Calculated properties

cubic lutetium carbide (Lu$_{4}$C$_{3}$) [I$\bar{4}$3d, cubic], temperature: 600 by r²SCAN => lattice contribution to the c-axis thermal conductivity at 600 K from Boltzmann transport theory at the r2SCAN level 2.48 W m⁻¹ K⁻¹
Th3As4 [I-43d], temperature: 600 by r²SCAN => lattice contribution to the c-axis thermal conductivity at 600 K from Boltzmann transport theory at the r2SCAN level 1.65 W m⁻¹ K⁻¹